DFT results

PBEsol gives Ba$_{2}$PbV$_{6}$O$_{18}$ [C222] a volume of 15 Å³ per atom. r2SCAN+D4 gives GaAlAsSb [P3m1] a volume of 26 Å³ per atom. LDA predicts that AgSn$_{4}$ [Ccce] has a volume of 25 Å³ per atom. r²SCAN predicts that AgFe$_{2}$IO$_{6}$ [R3] has a volume of 12 Å³ per atom.